DFT results

* regular Si-N bond near the interface of nitrided SiO2 on the polar faces of 4H-SiC, 0.3 Å into the amorphous SiO2 from interface 1, the Si face, (0001), of 4H-SiC against nitrided SiO2, total charge 0, reaction: among the atoms of Si-N + HCl, a step that breaks Si-C and Cl-H and forms Si-Cl, Si-C and N-H: r²SCAN+rVV10 (remark: one path at one site in one model; not checked against measurements) energy of the final state relative to the neutral site alone and HCl in the gas 0.00 eV